formula; system; functional; remark; net Ir GPC at 100 °C [atoms/nm²]; net Ir GPC at 200 °C [atoms/nm²]; net Ir GPC at 300 °C [atoms/nm²]; net Ir GPC at 400 °C [atoms/nm²]
Ir(hfac)(CO)₂/O₃/H₂ thermal ALD process for Ir on Ir(100); doses: 10 Pa for 2 s then 100 Pa for 10 s then 100 Pa for 10 s, with 5 s purges, hfac: hexafluoroacetylacetonate; a mean-field microkinetic model on r2SCAN+rVV10//rev-vdW-DF2 (worse than guessing on published processes); "this model missed its lab check; the model has no sink for the precursor's carbon, so any that stays limits growth; self-limited growth"; 0.30; 1.3; 2.1; 2.4